Computed values

| Compound | Theory | Shortest bond from adsorbate W to surface W [Å] | Shortest bond from adsorbate O to surface W [Å] | W-F bond length within the adsorbate [Å] | W-O bond length within the adsorbate [Å] |
|---|---|---|---|---|---|
| WOF adsorbed on W(110) | rev-vdW-DF2 | 2.59 | 2.01 | 1.89 | 1.84 |